DFT results

| Crystal | Space group | Functional | Remark | Result |
|---|---|---|---|---|
| In3Sn | Cm | MACE-MPA-0 (machine-learned potential) | doubtful: it relaxed to a cell whose proportions differ from the given one's by over 8% | G$_{H}$ 4.86 GPa; Hill Young's modulus E$_{H}$ 13.87 GPa |
| Zr2OsCo3 | R-3m | MACE-MPA-0 (machine-learned potential) | - | G$_{H}$ 60.68 GPa; Hill Young's modulus E$_{H}$ 164.5 GPa; stiffness matrix element C11 267.8 GPa; stiffness matrix element C12 144.1 GPa; stiffness matrix element C13 150.5 GPa; stiffness matrix element C33 277.2 GPa |